First-principles data

Sr6RhPt (P-31c, #163) by r2SCAN (remark: metallic, and in good metals electrons carry most of the heat) => electronic thermal conductivity by Wiedemann Franz at 300 K 19 W/(m K), bulk over shear modulus 1.72, longitudinal sound speed 2.99 km/s, transverse sound speed 1.71 km/s, mean sound speed 1.90 km/s, Debye temperature 163 K, minimum lattice thermal conductivity 0.30 W/(m K)
Ta5Nb5Mo2 (C2/m, #12) by r2SCAN => mean Bader basin volume (Ta) 18.0 Å³, mean Bader basin volume (Nb) 16.7 Å³, mean Bader basin volume (Mo) 18.7 Å³